Computed values

Within HSE06, spinel manganese(II) chromite is found to have a strongest IR peak position in HSE06 of 464 cm-1, an IR intensity of the strongest mode (HSE06) of 2813 km/mol per formula unit, a HSE06 total integrated infrared absorption intensity per unit volume of 62.02 km/mol per Å³, a HSE06 IR intensity ratio I_max/ΣI of 61 % and a HSE06 maximum zone-center phonon frequency without the non-analytical term correction of 693 cm-1.